Calculations on a Nb–Sn defect pair (Nb_Hf–Sn_Hf) in monoclinic hafnium oxide (most stable configuration of each charge state) with HSE06 (remark: not checked against measurements) yield a relaxation volume at charge +1, Fermi level at the top of the valence band of -2.9 Å3, a relaxation volume (charge state +1, electron reservoir at the CBM) of -2.8 Å3, a biaxial strain coefficient of the formation energy ((001) plane, tensile strain positive) in charge state +1, Fermi energy at the valence-band maximum of 152 meV/% and a ∂E_form/∂ε for [100] uniaxial loading with free lateral relaxation, tensile strain positive, charge +1, Fermi energy at the VBM of 64 meV/%.